DFT results

r2SCAN on HSE06 geometries gives Al-site B neighboring a N vacancy in AlN (charge 0, spin 1/2, about Cs symmetry, nucleus: N with 1 B at 1.62 Å and 3 Al at 1.91 to 1.94 Å, 1.62 Å from the atom with the most spin, mean of 2 alike) a C_Q(¹⁴N) of 1.45 MHz and a net unpaired spin inside the atomic Voronoi polyhedron of 0.033 electrons.